Task: estimate the r²SCAN-D4//PBE0-D3(BJ) result for the gas-phase reaction SnCl(NMe2)3 → SnCl(NMe2)2 + NMe2 (remark: not checked against measurements).
Answer: bond dissociation enthalpy (BDE) at 298 K 179.4 kJ/mol

Q: What does ωB97M-V/SMD//B3LYP-D4 give for the aqueous Si(GeH3)F2-GeH3 + OH⁻ reaction (Si–Ge cleavage, SiGe cluster model) (explicit solvation by 3 further H2O, 1 mol dm⁻³ etchant, by an associative mechanism) (remark: this method missed its lab check; rough, as its top isn't a saddle; ωB97M-V's barriers for Ge and SiGe are far above those from measured etch rates)?
A: The ΔE‡_elec(gas) contribution to ΔG‡ (25 °C) is -31.6 kJ/mol, the solvation part of ΔG_act (continuum model, T = 25 °C) is 7.1 kJ/mol, the ΔZPVE term in ΔG‡ (25 °C) is 9.2 kJ/mol, the thermal contribution to the activation enthalpy (excluding zero-point energy) at 25 °C is -0.4 kJ/mol and the −TΔ‡S (25 °C) is 54.9 kJ/mol.

Task: estimate the scalar-relativistic LDA result for an isolated pair of neutral F and Hg atoms (lowest electronic state found, head-on collision, by centre-of-mass energy) (remark: not checked against measurements).
Answer: classical turning point at 1000 eV 0.515 angstrom and classical turning point at 3000 eV 0.3499 angstrom

Q: What does PBE0-D3(BJ)//ωB97X-D3(BJ) give for the gas-phase protolysis Rh(cod)Cp + CH3OH → Rh(CH3O)(cod) + CpH (cod: 1,5-cyclooctadiene) (remark: the same calculation in ωB97M-V missed its lab check on activation energies; the saddle lies below the separated products)?
A: The H(TS) − H(separated reactants) at 298 K on the singlet (S = 0) surface is 103.3 kJ/mol.

Task: estimate the rev-vdW-DF2 result for Cl in place of one Si atom 2.1 Å below the Ru/Si-terminated CsCl-type RuSi(110) surface.
Answer: Cl z-coordinate relative to the top atoms of the clean slab (positive towards vacuum) -1.73 angstrom, Cl displacement from the ideal lattice site 0.53 angstrom, nearest-neighbor Cl–Ru distance 2.24 angstrom, QTAIM charge of Cl -0.41 e and maximum host-atom displacement 0.66 angstrom

Q: What does r²SCAN+rVV10 on r²SCAN geometries give for an additional Sb atom in organosilicate glass (SiCOH) with a 25% fraction of CH2 bridging groups (charge state +2, EF at midgap, averaged over the lowest-energy site of each cell) (remark: not checked against measurements; the glass is a bond-switching model)?
A: The E_sol vs. bulk Sb is 5.73 eV and the formation energy with μ_Sb set to the energy of an isolated Sb atom is 2.94 eV.

Task: estimate the PBEsol on HSE06 geometries result for a N interstitial in alpha-Al2O3 in R-3c, rhombohedral (charge +2, spin 1/2, about C1 symmetry, nucleus: Al with 6 O at 1.84 to 2.03 Å, 2.6 Å from the atom with the most spin) (remark: a lower, rearranged state exists).
Answer: ²⁷Al nuclear quadrupole coupling constant (NQCC) 4.69 MHz and spin density integrated over the atom's Voronoi cell 0.007 electrons

Task: estimate the rev-vdW-DF2 result for H2/CoSi(100) with mixed Co/Si termination.
Answer: minimum adsorbate–surface H–Co distance 1.61 angstrom and hydrogen–hydrogen bond length in the adsorbate 0.88 angstrom

Q: What does transition-state theory on rev-vdW-DF2//r²SCAN+rVV10 give for the reaction Si-H* + SiMe3(NMe2) → Si-SiMe3* + HNMe2 (SiMe3(NMe2) = (dimethylamino)trimethylsilane) on Si0.5Ge0.5(100)(2×1) at 1 ML H coverage (one H on each dimer atom) (A = 1.22 nm², P = 10 Pa) (remark: this method missed its lab check on sticking probabilities; one random arrangement of the alloy; with estimated vibrations)?
A: The log10 k_fwd (k_fwd in s⁻¹, adsorbed reactant) at 250 °C is -1.4.

Task: estimate the PBEsol ΔSCF on r²SCAN+rVV10 geometries result for an N atom (in H3NSi3; bonded to 3 Si, and to Rh of the surface) of reacted trisilylamine (split into H3NSi3 (on Rh) and 6 × H (on Rh)) on pristine Rh(111) (θ = 1.01 nm⁻²) (remark: its lab check passed, but had no case like this; other products may be lower).
Answer: BE(N 1s) relative to the Fermi edge with single-line experimental calibration 397.26 eV

Task: estimate the r²SCAN-D4/SMD//B3LYP-D4 result for Si-O scission by HF2⁻(aq) in SiF3-OSi(CH3)3 (silylated oxide/low-k cluster model) (explicit solvation by 3 further H2O, 1 mol dm⁻³ etchant, by an associative mechanism) (remark: this method missed its lab check; no saddle was found, so a constrained structure stands in for it).
Answer: ΔG of TS1 for Si-F bond formation at 25 °C with respect to the separate reactants 27.8 kJ/mol

Q: What does r²SCAN with HSE06 band edges give for Zr on Si's site in beta-Si3N4 in P63/m (remark: less sure for a partly filled d or f shell; the host's gap may be too narrow)?
A: The (1−/0) defect level above the top of the valence band is 4.55 eV, the (1−/0) defect level below the bottom of the conduction band is 1.22 eV, the (2−/1−) defect level above the top of the valence band is 5.20 eV and the (2−/1−) defect level below the bottom of the conduction band is 0.57 eV.

Task: estimate the HISS result for C_O point defect close to the interface of amorphous Al2O3 on amorphous InGaZnO4 (1.2 Å from interface 1 on the amorphous InGaZnO4 side) (remark: one site in one model; one charge is only metastable; includes a wider rearrangement of the stack; its depth differs with its charge; the same calculation in HSE06 missed its lab check).
Answer: thermodynamic charge-state transition energy (0/-1) measured from the valence band top of amorphous InGaZnO4 4.84 eV and thermodynamic charge-state transition energy (0/-2) measured from the valence band top of amorphous InGaZnO4 4.67 eV

Q: What does transition-state theory on PBE0-D3(BJ) with Lindemann falloff give for the gas-phase reaction Zn(C2H5)(hfac) → ZnH(hfac) + C2H4 (hfac: hexafluoroacetylacetonate) (remark: the same calculation in ωB97M-V missed its lab check on main-group rates)?
A: The log10 of the pressure-dependent rate constant in s⁻¹ at 300 °C and 100 Pa of N2 is -5.4.

Q: What does r²SCAN+rVV10 give for atomic Br adsorbed on bare cubic TaN(100), distorted (θ = 0.65 nm⁻²) (remark: the thin slab distorts; the surface is metastable, as it has a lower form)?
A: The shortest Br-Ta bond length between adsorbate and surface is 2.57 angstrom.

Task: estimate the r²SCAN+rVV10 result for H2 adsorbed on fluorinated bixbyite In2O3(111), with 10.1 F per nm² (coverage 0.56 per nm², intact) (remark: one of several forms of this termination).
Answer: Bader charge on the adsorbate (net, positive for electron loss) 0.03 e and adsorption-induced change in vacuum level, ΔE_vac -0.08 eV

Q: What does PBEsol + Boltzmann transport with a constant mean free path give for D022 TaPd3 in I4/mmm (r2SCAN structure) (remark: not checked against measurements)?
A: The transverse orbital magnetoresistance Δρ/ρ at Bλ = 100 T nm (averaged over three axes) is 0.26 %, the transverse orbital magnetoresistance Δρ/ρ at Bλ = 1000 T nm (averaged over three axes) is 15 %, the orbital Δρ∥/ρ0 averaged over three axes at Bℓ = 100 T·nm is 0.19 % and the orbital Δρ∥/ρ0 averaged over three axes at Bℓ = 1000 T·nm is 13 %.

Q: What does HSE06-D3(BJ)//r²SCAN+rVV10 give for the reaction 2 As (top layer) → As2(g) + a dimer vacancy (desorption of a group V dimer) at the two atoms of one dimer (bare As and bare As) on clean Si(001)-2×1 (2.36 nm² cell) (remark: not checked against measurements; its electronic state is in doubt; no saddle was found)?
A: The activation energy barrier (Ea) is 5.95 eV.

Q: What does ωB97X-D3(BJ) give for gaseous Hf(SiCl3)Cl3 (name: trichloro(trichlorosilyl)hafnium)?
A: The zero-point energy EZP is 0.263 eV, the lowest harmonic vibrational frequency is 21 cm^-1 and the ω_max (harmonic) is 584 cm^-1.

Q: What does RPBE-D3//r²SCAN+rVV10 give for SiH3(NEt2) adsorbed on Si(100)-(2×1), with one Cl on each dimer atom (not dissociated, surface concentration 0.85E14 cm-2) (remark: not checked against measurements)?
A: The binding energy to the surface (negative if bound) is -0.36 eV.

Task: estimate the HSE06 on r²SCAN geometries result for an O atom (bonded to 4 In at 2.10 to 2.58 Å) in amorphous In-Ga-Zn-O (In:Ga:Zn = 10:1:1) (pristine, quenched model 2) (remark: such values missed their lab check; a learned potential made the glass).
Answer: C_Q(¹⁷O) -3.20 MHz

Task: estimate the LAK on r²SCAN geometries result for an O atom (neighbours Ga at 1.83 Å (which has 4 O), Ga at 1.92 Å (6 O), Ga at 1.97 Å (5 O); 2.5 Å from the defect) at interstitial H (charge -1; as H on metal; nearest metals Ga at 1.6 Å, Ga at 2.0 Å, Ga at 2.7 Å, Ga at 2.8 Å and Ga at 3.2 Å) in Ga2O3 in the amorphous phase (remark: such values missed their lab check; a learned potential made the glass; usually not the lowest form at this charge; the sign means little, as η is near 1).
Answer: C_Q(¹⁷O) -2.22 MHz and quadrupole asymmetry parameter η 0.98

Q: What does r²SCAN-D4/SMD//B3LYP-D4 give for H3PO4-induced Si–O bond rupture in the HSQ model compound SiH3–OSiH3 in aqueous media (microsolvated by 3 additional H2O, c(etchant) = 1 mol/L, direct path without an adduct) (remark: this method missed its lab check; a lower path may exist)?
A: The ΔG‡(25 °C, largest rise from reactants or any earlier minimum) is 52.3 kJ/mol and the log10 of the Eyring rate constant per bond (s⁻¹) at 25 °C and 1 M etchant is 3.6.

Task: estimate the ωB97M(2)//PBE0-D3(BJ) result for the gas-phase reaction Ti(C5Me5)Cl3 → Ti(C5Me5)Cl2 + Cl.
Answer: bond dissociation enthalpy (BDE) at 298 K 383.2 kJ/mol